formula	case	theory	remark	energy barrier to polarisation reversal, ΔE_b [meV per formula unit]
wurtzite GaN with Zn on 12.5% of the cation sites and Mo on 4.17% of the cation sites	stress-free, one quasi-random Ga40Zn6Mo2N48 cell, uniform polarization reversal through the layered hexagonal structure	HSE06 on r2SCAN+rVV10 geometries	not checked against measurements	367.5